Calculated properties

crystal  case  theory  remark  solution energy of Mg taking up rock-salt MgO and giving off monoclinic ZrO₂ [eV per Mg]  magnitude of the dopant-induced change in the vacuum potential step across the slab [eV]
free-standing (101) slab of tetragonal (P42/nmc) ZrO₂ with 6 cation layers  both faces clean, 1 O vacancy and 1 substitutional Mg (Zr site, mid-film) per 45 Å² cell, (hkl) in the 3.6 × 3.6 × 5.2 Å setting  PBEsol on r2SCAN+rVV10 geometries  not checked against measurements; the doped film is only metastable; includes a rearrangement of a face  1.118  0.31